| compound | symmetry | case | method | remark | result |
|---|---|---|---|---|---|
| hexagonal GaN | - | fluorine–vacancy defect pair (F_N–Va_Ga), charge +1, spin 1, about Cs symmetry, nucleus: F with 3 Ga at 2.08 to 2.11 Å, part of the defect, 3.6 Å from the atom with the most spin | DD-PBE0 on HSE06 geometries | the ground state is unsure | a_iso(¹⁹F) -6.57 MHz; anisotropic hf coupling A_aniso of ¹⁹F (A∥ = A_iso + 2A_aniso) 0.95 MHz; N↑ − N↓ in the atom's Voronoi cell 0.000 electrons |
| amorphous oxide with a metal composition of In:Ga:Zn = 2:1:1 | - | O atom (bonded to 3 In and 1 Zn at 1.96 to 2.42 Å), pristine structure from quench run 6 | r2SCAN with semicore states | such values missed their lab check; a learned potential made the glass | ¹⁷O quadrupolar coupling constant C_Q 3.22 MHz |
| a-InGaZnO₄ (low density, 5.53 g/cc) | - | Ga atom (neighbours O at 1.84, 1.88 and 1.88 Å; H at 1.58 Å; nearest metal Zn at 2.91 Å; 1.58 Å from the defect) at an O vacancy holding two H (charge 0; as two H on metals; the missing O was bonded to 1 In and 2 Ga; nearest metals Ga at 1.6 Å, In at 2.2 Å, Ga at 2.5 Å, Zn at 2.9 Å and Ga at 3.6 Å) | r2SCAN | such values missed their lab check; a learned potential made the glass | quadrupole interaction constant C_Q of the ⁷¹Ga nucleus -18.6 MHz; η_Q 0.84 |
| clean Si(001)-2×1, with its top layer of Sb | - | neutral Ge atom on Si's site, 2.36 nm² cell | ωB97M-V//r2SCAN+rVV10 | r2SCAN+rVV10 missed its lab check; includes a rearrangement of the surface | E_seg(9→3), site below a dimer row, negative = favourable 0.04 eV |
| Zr₂Al₂O₇ in non-crystalline form | - | reaction Al-O + NH3 → Al-NH2 + H-O of one molecule with one Al-O bond, at a representative 1.78 Å Al–O bond, with the attacked Al coordinated by 5 O, and the leaving O by 2 Al and 1 Zr at 95° and 136° to that bond | r2SCAN on r2SCAN+rVV10 geometries | not checked against measurements; a learned potential made the glass; other bonds change too; the search is unsure in glasses with a metal; includes a lasting rearrangement of the glass | encounter complex energy relative to the infinitely separated molecule and glass 1.91 eV |
| Pd-Be compound PdBe₁₂ | I4/mmm | r2SCAN-relaxed structure | r2SCAN | - | ballistic conductance per unit area across the (001) plane 0.416 ×10¹⁵ S/m²; ballistic conductance per unit area across the (100) plane 0.322 ×10¹⁵ S/m²; ballistic conductance per unit area across the (110) plane 0.303 ×10¹⁵ S/m²; ballistic conductance per unit area across the (101) plane 0.404 ×10¹⁵ S/m²; ballistic conductance per unit area across the (111) plane 0.394 ×10¹⁵ S/m² |
| ordered Ga₀.₁₂₅Al₀.₈₇₅N | Cm | aluminum-site carbon, chemically ordered alloy, 4b site, 4 N neighbors, mean bond length 1.89 Å | DD-RSH-CAM | this method missed its lab check | highest stable charge state 1 e; lowest stable charge state -1 e |
| the reaction AlH3Cl* + ScCl2* → AlH2Cl* + ScHCl2* on Al/Sc-terminated Al3Sc(111) | - | - | harmonic transition-state theory on RPBE//rev-vdW-DF2 | the barrier may be too low, as DFT didn't follow the whole path | log10 of the reverse reaction rate per site in s⁻¹ at unit coverages and 300 °C 10.4 |
| H_i defect in an MIM stack, Mo(110)/a-Al₂O₃/Mo(110) | - | 9.0 Å from the electrode's outer plane at interface 2, in the amorphous Al₂O₃, 8.9×10¹³ per cm² | LAK | one site in one model; a lone defect's would differ; only one void was searched; not checked against measurements | formation energy with the electron reservoir at the electrode Fermi level and H₂ molecules as the atomic reservoir 0.40 eV |
| gas-phase dissociation SnCl2(OMe2)⁻ (in loosely held pieces) → SnCl2⁻ + Me2O | - | - | ωB97M-V//ωB97X-D3(BJ) | not checked against measurements | dissociation energy at 0 K 0.26 eV |
| amorphous SiO2 with 4.1 OH per nm², carrying the product of O-H* + Mo(PhEt)2 → O-Mo(PhEt)(PhEt·H)* | - | reaction Mo(PhEt)(PhEt·H)* + H2 → MoH(PhEt)(PhEt·H)* + H* (with that H on an atom that held the fragment), 1.45 nm² supercell, gas pressure 10 Pa | transition-state theory on rev-vdW-DF2//r2SCAN+rVV10 | not checked against measurements; a lower path may exist; a structure isn't fully relaxed; one patch of a glass that a learned potential made; the precursor's own reaction is doubtful; the saddle covers only part of the step; the slab has a lower form | Arrhenius E_a of the reaction from the adsorbed state at 250 °C 1.03 eV; log10(k/s⁻¹) from the adsorbed state at 250 °C 1.4; log10 of the forward rate per site in s⁻¹ at 250 °C, ignoring the reverse reaction -6.4 |
| gaseous WOF4(AsH3)⁻ | - | doublet, anion of: (arsine)tetrafluorooxotungsten | ωB97X-D3(BJ) | - | W-O internuclear distance 1.692 Å; distance between the central W atom and a coordinating F atom 1.947 Å; W-As internuclear distance 3.046 Å; smallest arsenic–tungsten–fluorine angle 72 °; max. bond angle As-W-F 77 °; angle subtended at W by As and O 177 ° |
| gaseous MoO(SiCl2F)F3 | - | - | ωB97X-D3(BJ) | - | dipole moment 0.53 D |
| FSG (SiOF) with 7 at.% F (modeled as Si₃₆F₈O₆₈) | - | reaction Si-F + H2 → Si-H + HF of one molecule with one Si-F bond, at one 1.59 Å bond selected for a low transition-state energy, attacked Si coordinated by F (1.59 Å) and three O (1.61, 1.61 and 1.61 Å), leaving F by 1 Si | r2SCAN+rVV10 | not checked against measurements; the glass is a bond-switching model | encounter complex energy relative to the infinitely separated molecule and glass -0.11 eV |
| clean CoSi₂(111) with the surface stacking sequence Si/Co/Si | - | surface Si atom (bonded to 3 Co and 2 Si, and to O of the adsorbate; level with the adsorbate-free surface's top heavy atom; one of 2 alike) beside intact adsorbed SO2, coverage = 0.91/nm2 | r2SCAN+rVV10 | - | smallest bond length d(Si–Co) 2.26 Å; Si-Co bond length (max) 2.33 Å; shortest Si–Si bond length 2.56 Å; maximum bond distance r_max(Si–Si) 2.59 Å; Si(surface)-O(adsorbate) bond distance 1.75 Å |
| amorphous indium-gallium oxide (1:1 In:Ga) | - | Ga atom (bonded to 5 O; 3.30 Å from the defect) at interstitial H (charge -1; as H on metal; nearest metals In at 1.8 Å, Ga at 2.1 Å, In at 2.3 Å, Ga at 3.3 Å and In at 3.4 Å) | LAK on r2SCAN geometries | such values missed their lab check; a learned potential made the glass; usually not the lowest form at this charge | quadrupole interaction constant C_Q of the ⁷¹Ga nucleus 17.1 MHz |
| cubic GaP | - | gallium-site carbon, defect charge -1, C in a relaxed off-site position, scattering by free carriers excluded | HSE06 (partly with r2SCAN force constants) + T-matrix and Boltzmann transport | the same calculation in r2SCAN missed its lab check on dopants that give free carriers; the defect's scattering is probably a little low; from a small supercell, whose images affect the defect strongly | defect concentration for a 10% reduction in lattice thermal conductivity at 300 K 3.4e+18 cm⁻³; defect concentration for a 50% reduction in lattice thermal conductivity at 300 K 4.7e+19 cm⁻³ |
| reaction 2 Ru(C6H6)(chd)(g) + 3 SiH2I2(g) → Ru2Si3(s) + 4 C6H6(g) + 5 H2(g) + 3 I2(g) | - | chd: 1,3-cyclohexadiene | ωB97M(2) with measured sublimation enthalpies and rev-vdW-DF2's formation energy of the solid | the same calculation in ωB97M-V missed its lab check | enthalpy change of the reaction at 298 K -0.03 eV |
| diamond-cubic Ge | Fd-3m | interstitial H, charge +1, no free-carrier scattering | PBEsol (partly with r2SCAN force constants) + T-matrix and Boltzmann transport | the same calculation in r2SCAN missed its lab check on dopants that give free carriers; the host's gap nearly or wholly closes in this functional; rough, as an atom is too loosely held to be harmonic | defect concentration for a 10% reduction in lattice thermal conductivity at 300 K 5.2e+19 cm⁻³ |
| a single Ti adatom on Ta(110) | - | - | r2SCAN+rVV10 | this method missed its lab check on metal adatoms; functionals disagree on its spin | E_b of the adatom relative to the free atom (negative = bound) -4.652 eV |
| Sc substituting for Al at the coincidence interface of Al3Sc(111) with Ru(0001) | - | one antisite atom per 0.87 nm², matched at 3:13 surface cells, rotated by 16.1°, Ru strained by 2.7% and 2.7% | PBEsol | the same calculation in r2SCAN missed its lab check; an idealized interface, with no sites tried inside the Ru; the conductor would break within itself first | Rice–Wang cohesion change ΔW_sep per antisite atom on the Al₃Sc fracture surface (negative means embrittling, positive means strengthening) 0.03 eV |
| Zn₀.₆₇Mg₀.₃₃O:Na (rock salt, 4.17 cation% Na, 2.08% of O sites vacant for charge compensation) | - | fully relaxed, single Zn₃₀Mg₁₆Na₂O₄₇ SQS | HSE06 on r2SCAN+rVV10 geometries | this method missed its lab check | calculated energy band gap (counting any defect levels) 2.86 eV |
| Heusler LiAg₂In | Fm-3m | - | HSE06 | not checked against measurements | ballistic conductance per unit area across the (001) plane 0.803 ×10¹⁵ S/m²; ballistic conductance per unit area across the (110) plane 0.774 ×10¹⁵ S/m²; ballistic conductance per unit area across the (111) plane 0.801 ×10¹⁵ S/m²; orientation-averaged ballistic conductance per unit area 0.791 ×10¹⁵ S/m² |
| ionizing electron–Ni(CO)₃(N₂) collision in the gas phase that yields the Ni(CO)₃ cation, a neutral N₂ fragment and 2 free electrons | - | - | ωB97M-V//ωB97X-D3(BJ) | not checked against measurements; far from the other functionals; the double hybrid and the other functionals disagree | thermochemical threshold E_th(0 K) 7.75 eV |